First-principles data

r2SCAN gives interstitial Ge diffusion in beta-silicon carbide (path: the lowest for long-range travel, charge +4) (remark: not checked against measurements) a migration barrier at a hydrostatic volumetric strain of -1.5% of 4.081 eV, a migration barrier at a hydrostatic volumetric strain of +1.5% of 3.929 eV, a lowest migration barrier over all orientations under -2% biaxial strain in the (001) plane of 3.970 eV, a lowest migration barrier over all orientations under +2% biaxial strain in the (001) plane of 3.572 eV, a minimum hopping barrier among orientations at ε = -1% under uniaxial stress σ ∥ [110] of 4.001 eV and a minimum hopping barrier among orientations at ε = +1% under uniaxial stress σ ∥ [110] of 3.866 eV.